crystal; symmetry; case; functional; remark; result
NpI3; Cmcm; (010) surface, I termination above 2 I, from the bulk band edges; r2SCAN+rVV10; -; electron affinity 4.11 eV
LaV2Al20; Fd-3m; (111) surface, 3 Al termination above VAl3 and, on the other side, La termination above 3 Al; r2SCAN meta-GGA; -; "mean surface energy 1.09 J/m²; mean tensile surface stress averaged over directions 2.5 N/m"
chalcopyrite-type ZnSnSb2; -; vanadium incorporated on the tin sublattice; r2SCAN+rVV10 with HSE06 band edges; further charges may be stable; unpaired electrons (charge -1) 2
zinc-blende BeTe; -; point defect N_Te; r2SCAN with HSE06 band edges; -; "transition level above valence band (0/-1) 0.13 eV; transition level below conduction band (0/-1) 2.57 eV"
C12H10O2PbS2; P21/c; (102) surface, half a layer of H termination above half a layer of H, half a layer of HC, half a layer of C, half a layer of CS, half a layer of C, half a layer of C, half a layer of O, half a layer of PbH2C2, half a layer of O, half a layer of C, half a layer of C, half a layer of CS, half a layer of C, half a layer of HC, half a layer of H, half a layer of H and H; r2SCAN+rVV10; -; "filled surface states above valence top 0.23 eV; tensile surface stress averaged over directions 0.2 N/m"
AgGaP2Se6; P-31c; point defect Sb_Se; r2SCAN+rVV10 with HSE06 band edges; -; "zero phonon line (hole capture at charge -1) 1.06 eV; relaxation energy (hole capture at charge -1) 0.48 eV; mean phonon energy (hole capture at charge -1) 11 meV; lower bound on the Huang Rhys factor (hole capture at charge -1) 43.8; classical barrier to nonradiative capture (hole capture at charge -1) 0.18 eV; emission peak if radiative (hole capture at charge -1) 0.58 eV"
Sn2TeSe6; C2/m; Er on Te's site; HSE06 hybrid DFT; 4f levels left out; "transition level above valence band (0/-1) 0.01 eV; transition level below conduction band (0/-1) 0.58 eV"
wolframite-type GaTaO4; -; point defect Ga_Ta; r2SCAN with HSE06 band edges; further charges may be stable; emission width at 300 K (electron capture at charge -1) 0.68 eV
tetradymite-type Bi2TeSe2; -; point defect V_Te; DD-RSH-CAM; -; "transition level above valence band (+2/0) 0.79 eV; transition level below conduction band (+2/0) 0.29 eV"
post-titanite CaGe2O5; -; (201) surface, O termination above CaGe2O2, from the bulk band edges; HSE06 hybrid DFT; -; electron affinity 3.47 eV
SrNiSn3; I4mm; Cu at infinite dilution; r2SCAN meta-GGA; "it replaces Ni; with a chemical potential of -0.42 eV for the replaced atom"; heat of solution from its element 0.08 eV
PbSe; I4/mmm; -; r2SCAN+rVV10; -; "layer electron affinity 2.94 eV; layer thickness between outermost nuclei 2.83 Å; layer strain when freed 0.3 %; layer spacing in the crystal 6.54 Å; shortest contact between layers 3.68 Å"
CsSmSiS4; P212121; F on S's site, site 4a at 0.05 0.51 0.09; r2SCAN+rVV10 with HSE06 band edges; 4f levels left out; "transition level above valence band (+1/-1) 2.84 eV; transition level below conduction band (+1/-1) 0.98 eV"
SrCuPS4; I-4; (112) surface, S termination above SrCuP and, on the other side, S termination above 2 S; r2SCAN+rVV10; -; "mean surface energy 0.26 J/m²; mean tensile surface stress averaged over directions 0.2 N/m"
kesterite Ag2ZnGeS4; -; small electron polaron; r2SCAN meta-GGA; no self-trapped carrier was found; trapping energy 0.00 eV
Bi2WO6; Pca21; neutral Bi vacancy, site 4a at 0.02 0.58 0.49, Bi-rich; r2SCAN meta-GGA; -; "unrelaxed formation energy 8.99 eV; change of net moment 1 μB"
InCr2Se4; Fd-3m; (311) surface, Cr (out of 3 Cr) termination above 2 Se; r2SCAN meta-GGA; -; work function 4.47 eV
HgWO4; C2/c; (111) surface, O termination above O and O; r2SCAN meta-GGA; -; tensile surface stress averaged over directions 1.0 N/m
Ba4Ti3O10; I4/mmm; (100) surface, ending in Ba4Ti3O10 over Ba4Ti3O10; r2SCAN meta-GGA; -; computed gap at face 1.09 eV
Ca3Al2N4; P21/c; (010) surface, N termination above CaAl; r2SCAN meta-GGA; -; surface energy 1.54 J/m2
CdBeTe2; I-42d; point defect Be_i; DD-RSH-CAM; further charges may be stable; "transition level above valence band (-2/-3) 2.95 eV; transition level below conduction band (-2/-3) 0.06 eV"
AlZrSbO6; P42nm; (100) surface, 3 O termination above AlZrSb, from the bulk band edges; r2SCAN meta-GGA; -; electron affinity 4.90 eV
SrTa4O11; P6322; (10-10) surface, 2 O termination above 2 O and 2 Ta; r2SCAN meta-GGA; -; "filled surface states above valence top 0.58 eV; tensile surface stress averaged over directions 2.3 N/m"
Sc2O3; Ia-3; H_i migration, bixbyite, q=-1; HSE06 hybrid DFT; -; migration barrier (in all three dimensions) 1.55 eV